DFT results

Crystal & Space group & Case & Theory & Ionization potential [eV] \\
\hline
RbKCl$_2$(110) & No. 123 & 6.3 Å film & DFT-PBEsol & 6.01 \\